First-principles data

Y2Ru3Li (R-3m); BEEF-vdW; theoretical electronic band gap 0.0 eV
GeZrO3 (P4mm); optB88-vdW; theoretical electronic band gap 1.5 eV
Ta₃VC₄ (Pm3̄m); GGA-PBEsol; theoretical electronic band gap 0.0 eV
Z-phase NbCrN, +1% [110] uniaxial strain; HSE; theoretical electronic band gap 0.0 eV
Cu₃AsTe₄ (I4̄2m); HSE; theoretical electronic band gap 0.0 eV
Ca₃CoO (Pm3̄m), up-up-down spin configuration; HSE; theoretical electronic band gap 0.0 eV
AlGaP2Te4Se4 (P1), +0.5% uniaxial strain along [100]; HSE; theoretical electronic band gap 1.5 eV
In7GaSb5As3 (P3m1); M06-2X (remark: doubtful); theoretical electronic band gap 1.6 eV